DFT results

LDA predicts that a (100)-oriented film of Fe2Pt2Ni5 (about 12 Å thick (on the ordered crystal's own axes), with Pd for the outermost Ni) has a DOS within ~0.2 eV of EF of 1.051 states/eV per atom, a spin polarisation in the vicinity of the Fermi level of -61.36 % and a largest atomic spin magnetic moment of 2.814 Bohr magnetons. r²SCAN+D3(BJ) gives O replacing H (OH) (12-fold site) in Ba2H3Br (P-3m1, No. 164) (3.7% O) a calculated largest gap near EF of 2.743 eV and a calculated gap between the highest occupied and lowest unoccupied levels of 0.000 eV. vdW-DF-cx predicts that Bi replacing Mn (BiMn) in Li2MnSiO4 (Pmn21, No. 31) (1 in 4) has a total spin magnetic moment of the cell of 16 Bohr magnetons and a largest atomic spin magnetic moment of 4.468 Bohr magnetons. PBEsol predicts that the (100) facet of CaRuRhAs2 (I-4m2, No. 119) (4.1 Å film) has a surface formation energy of 1.4 J m-2. HISS predicts that the (100) surface of Rb5Au3O2 (Pbam) (11.0 Å film) has a calculated band gap of 2.1 eV. rVV10 predicts that Sn substituting for I in IOF3 (P212121) (25% Sn) has a total spin magnetic moment of the cell of 1 Bohr magnetons and a largest atomic spin magnetic moment of 0.195 Bohr magnetons. HSE06 gives CaCdOS (Pmm2, No. 25) a ρ of 4.537 g/cm³, an average nearest-neighbour interatomic distance of 2.355 angstrom, an a of 3.827 angstrom, a unit cell dimension b of 4.493 angstrom, a cell parameter along the c axis of 8.536 angstrom and a nearest-neighbor distance averaged over Ca atoms of 2.240 angstrom. HSE06 predicts that Se replacing P (SeP) (next to 1 Al and 3 Ga) in Ga2AlBP4 (P3m1, No. 156) (1 in 16) (remark: doubtful: the k-mesh, or the interpolation on it, may be too coarse) has a calculated largest gap near EF of 1.363 eV. r2SCAN predicts that the (10-11) facet of Mo2Ru5 (R-3m, No. 166) (9.3 Å film) has a DOS within ~0.2 eV of EF of 1.218 states/eV per atom. r2SCAN predicts that a (100)-oriented film of CaPd2Sn (about 8 Å thick (on the ordered crystal's own axes)) has a calculated band gap of 0.0 eV. r2SCAN predicts that a neutral N interstitial (N_i) in AuCu14Zn (Amm2, No. 38) (48-atom cell) has a maximum host-atom displacement Δr_max of 0.129 angstrom. PBEsol predicts that Ni7GaAs2 (I4/mmm, No. 139) has a cell volume per atom of 12 A^3/atom. r²SCAN+rVV10 gives the (100) facet of SrCaCr2O8 (I-4m2, No. 119) (3.7 Å film) a surface formation energy of 0.5 J m-2. PBEsol gives AuTlS2 (P4/mbm, No. 127) an elastic constant C44 of 7.55 GPa, a polycrystalline Poisson's ratio ν (Hill average) of 0.333, an isotropic aggregate VP of 2.422 km s⁻¹, a speed of sound (shear waves, polycrystal) of 1.214 km s⁻¹ and a Debye temperature (elastic) of 140.7 K. LDA gives a neutral H interstitial (H_i) in Mn2RhSe4 (P1, No. 1) (35-atom cell) a DOS within ~0.4 eV of EF of 0.500 states/eV per atom, a spin polarisation in the vicinity of the Fermi level of -21.91 %, a total spin magnetic moment of the cell of 2.73 Bohr magnetons and a largest atomic spin magnetic moment of 3.828 Bohr magnetons. r2SCAN predicts that Al substituting for Sn (site 2 of 3) in SnGe (P-1) (1 in 12) has a DOS within ~0.4 eV of EF of 0.177 states/eV per atom.